We ran SevenNet-0 (machine-learned potential) on a neutral Ga-on-As antisite (Ga_As) in tetragonal Ga2NAs [P-4m2, tetragonal] (relative to the pure elements, supercell of 32 atoms) and found that its formation energy is 0.81 eV. We ran GGA-PBE on a neutral Ba-on-Zr antisite (Ba_Zr) in tetragonal ordered BaZr0.5Ti0.5O3 [P4mm, tetragonal] (relative to the pure elements, supercell of 40 atoms) (remark: doubtful: it includes the strain energy of another functional's geometry) and found that its formation energy is 12.00 eV. When a neutral missing O atom (v_O) in tetragonal Ag2O [P42/nnm, tetragonal] (in-plane strain: +1.5% biaxial, plane: (001), cell size: 24 atoms, μ_Ag at the Ag-rich limit) is calculated with optB88-vdW, the formation energy is 0.31 eV. We ran MACE-MPA-0 (machine-learned potential) on a neutral missing C atom (v_C) (next to 2 Hf and 4 Ti) in monoclinic ordered Hf1.5Ti1.5CN2 [Cm, monoclinic] (relative to the pure elements, supercell of 36 atoms) and found that its formation energy is 1.78 eV.